TASK on r²SCAN+rVV10 geometries predicts that a shorted capacitor of polar (Pca21) Hf0.5Zr0.5O2 (111) between Pt(111) electrodes (6 cation planes thick, ordered alloy, fcc Pt strained to fit the film, abrupt single-domain model, polarization counted from cubic fluorite, with 1 O added for each outermost cation at its top interface, polarized away from the top interface) (remark: the same calculation in HSE06 missed its lab check; an electrode reconstructed) has an electron barrier (interface that the polarization points away from) of 3.62 eV, an electron barrier (interface that the polarization points toward) of 2.86 eV, a hole barrier (interface that the polarization points away from) of 1.68 eV and a hole barrier (interface that the polarization points toward) of 2.44 eV. RPBE on r²SCAN+rVV10 geometries gives a shorted FeCAP made of (001)-oriented Pca21 Hf0.5Zr0.5O2 and W(110) electrodes (8 cation planes thick, ordered alloy, bcc W strained to fit the film, abrupt single-domain model, polarization counted from cubic fluorite, with Mg in place of all the outermost cations and 1 O removed for each outermost cation at its top interface, polarized toward the top interface) (remark: the same calculation in HSE06 missed its lab check; the film became distorted at an interface) an electron barrier (interface that the polarization points away from) of 1.43 eV, an electron barrier (interface that the polarization points toward) of 2.20 eV, a hole barrier (interface that the polarization points away from) of 2.73 eV and a hole barrier (interface that the polarization points toward) of 1.96 eV.